We ran HSE06 on GaRhTiV in F-43m and found that its maximum spin magnetic moment on a single atom is 2.537 Bohr magnetons. We ran GGA-PBEsol on BaCo$_2$O$_8$P$_2$ in P-3 and found that its maximum spin magnetic moment on a single atom is 2.418 Bohr magnetons. When a sheet of Ag2RuBr6 in R-3 (1 layer) is calculated with r2SCAN+D3(BJ), the maximum spin magnetic moment on a single atom is 1.204 Bohr magnetons. When neutral Va$_{Ga}$ (site 1 of 4) in AlAs$_2$Ga$_2$P in P3m1 (calculated in a cell of 48 atoms) is calculated with GGA-PBEsol, the maximum spin magnetic moment on a single atom is 0.240 Bohr magnetons.